Calculated properties

N adatom on freestanding monolayer 1T-ZrSe2 by rev-vdW-DF2 → most stable charge with Fermi level in mid gap 0.00 e
wurtzite AlN [P63mc], Hf on Al's site next to Zn on Al's site, charge +1, spin 1/2, about Cs symmetry, nucleus: Al with 4 N at 1.87 to 1.90 Å, 1.9 Å from the atom with the most spin by PBEsol on HSE06 geometries → quadrupole coupling eQVzz/h of ²⁷Al 4.14 MHz, net spin on the atom (in its Voronoi cell) 0.001 electrons
hydroxylated α-cristobalite SiO2(101) (single silanols, 4.9 OH/nm²), band of the Si-O stretch of O bonded to Si and W (mixed with the W-O stretch of O bonded to Si and W; one mode per cell) at the reacting site after the step O-SiMe3* + WF6 → O-WF5* + SiMe3F (earlier: SiMe3(NMe2) binds at O-H and loses NMe2 as HNMe2), slab model with a cell area of 1.6 nm² by r²SCAN+rVV10 (remark: such values missed their lab check in r2SCAN+rVV10; the product may have lower forms) → harmonic wavenumber 1035 cm-1, harmonic wavenumber with D in place of H 1033 cm-1
polar orthorhombic (Pca21) HfO2 with Ho on 12.5% of the cation sites and compensating vacancies on 3.12% of the O sites, stress-free, one quasi-random Hf28Ho4O62 cell by GGA-PBEsol (remark: not checked against measurements; 4f levels left out) → theoretical band gap (counting any defect levels) 3.82 eV
anatase titania [I41/amd, no. 141], Ni_Ti, charge +1, spin 1/2, about Cs symmetry, nucleus: Ni with 6 O at 1.84 to 1.88 Å, part of the defect, 1.84 Å from the atom with the most spin by HSE (remark: transition-metal guests' couplings missed their lab check; a lower, rearranged state exists) → isotropic ⁶¹Ni hyperfine coupling a 18.3 MHz, axial ⁶¹Ni hyperfine coupling b (A∥ = a + 2b) 3.55 MHz
amorphous oxide of In and Zn in the atomic ratio 1:1, O atom (bonded to 3 In and 1 Zn; 3.63 Å from the defect) at an O vacancy (charge +2; the missing O was bonded to 3 In and 1 Zn; nearest metals In at 2.0 Å, Zn at 2.2 Å, In at 2.4 Å, In at 2.5 Å and In at 3.5 Å) by HSE06 on r²SCAN geometries (remark: such values missed their lab check; a learned potential made the glass) → quadrupole coupling C_Q of ¹⁷O -1.43 MHz
gaseous ZnEt2(NCMe), name: (acetonitrile)diethylzinc by G0W0@ωB97X-D3(BJ)//ωB97X-D3(BJ) → binding energy of occupied level 1 (counted from the highest, with levels of like energy grouped) 8.0 eV
clean Ir(111), C atom (bonded to 3 H and N; one of 4 alike) of intact adsorbed W(NtBu)2(NMe2)2, surface coverage 0.63 nm⁻² by r²SCAN+rVV10 → shortest bond length C-H 1.08 Å, longest bond length C-H 1.10 Å, bond length C-N 1.47 Å, height above the adsorbate-free surface's top heavy atom 3.0 Å
cubic MgZn3Se4 [P-43m, no. 215], Ge_Mg, ordered alloy, chemical potentials referenced to the elemental phases by r²SCAN with HSE06 band edges (remark: not checked against measurements) → formation energy with Fermi level in mid gap 3.41 eV, most stable charge with Fermi level in mid gap 1 e
GaN in the NaCl (B1) structure containing 16.7% magnesium and 16.7% tin on the metal sites, fully relaxed, single Ga32Mg8Sn8N48 SQS by HSE06 on r²SCAN+rVV10 geometries (remark: not checked against measurements) → highest filled level relative to the wurtzite phase's (aligned at the anions) -0.24 eV, lowest empty level relative to the wurtzite phase's (aligned at the anions) -0.05 eV
monoclinic HfO2 [P21/c], Pb on Hf's site by HSE → distance from the Pb atom to its nearest neighbour, O (charge 0) 2.09 Å, displacement of the Pb atom from the lattice site (charge 0) 0.04 Å, distance from the Pb atom to its nearest neighbour, O (charge -2) 2.23 Å, displacement of the Pb atom from the lattice site (charge -2) 0.11 Å
freestanding GaN thin film with (0001) orientation and 6 cation layers derived from the wurtzite structure (P63mc), OH⁻/H⁺ adsorbed on the positive/negative polar surface, 4 of each per 2×2 supercell of area 35 Å² by r²SCAN+rVV10 (remark: not checked against measurements; the relaxation didn't fully converge) → mean cation Bader charge in cation layer 1 (counted from the polarization's positive face) 1.81 e, mean cation Bader charge in cation layer 2 (counted from the polarization's positive face) 1.69 e, mean cation Bader charge in cation layer 3 (counted from the polarization's positive face) 1.62 e, mean cation Bader charge in cation layer 4 (counted from the polarization's positive face) 1.62 e, mean cation Bader charge in cation layer 5 (counted from the polarization's positive face) 1.61 e, mean cation Bader charge in cation layer 6 (counted from the polarization's positive face) 1.62 e
Rh(MeCp)(chd) adsorbed on Rh(111) precovered with 1.3 (MeCp) per nm², 1.57 nm² cell, chd: 1,3-cyclohexadiene by rev-vdW-DF2 → net Bader charge on the adsorbate 0.11 e, work function change on adsorption -0.74 eV, highest harmonic wavenumber of the adsorbate 3125 cm-1
O interstitial at the Σ3 (111)[1-10] symmetric tilt grain boundary in CsCl-type NiAl, solute coverage of one atom per 0.57 nm² by RPBE (remark: not checked against measurements; the fracture surfaces are metastable) → Rice-Wang change in the work of separation per solute atom (negative if embrittling) (solute at its most stable site on either fracture surface) -1.53 eV
HF2⁻-induced Si-H bond rupture in the SiH2(CH3)-H cluster of hydrogen-rich SiC or SiCO in water, plus 3 explicit H2O, etchant conc. 1 M, proceeding associatively by PBE0-D3(BJ)/SMD//B3LYP-D4 (remark: this method missed its lab check) → Gibbs energy barrier at 25 °C (largest rise from the reactants or any minimum reached first) 83.7 kJ/mol, log10 of the Eyring rate per bond in s⁻¹ (25 °C, 1 mol/L of etchant) -1.9
bixbyite In2O3 [Ia-3], Cr migration by the interstitial mechanism, path: the lowest for long-range travel, charge +3 by GGA-PBEsol (remark: depends on the cell's size; a rival form or path lies close; the supercell may bias an open shell's anisotropy; not checked against measurements) → lowest principal value of the saddle's elastic dipole less the ground state's orientation average (positive if it expands the crystal) -8.0 eV, middle principal value of the saddle's elastic dipole less the ground state's orientation average (positive if it expands the crystal) 11.3 eV, highest principal value of the saddle's elastic dipole less the ground state's orientation average (positive if it expands the crystal) 15.9 eV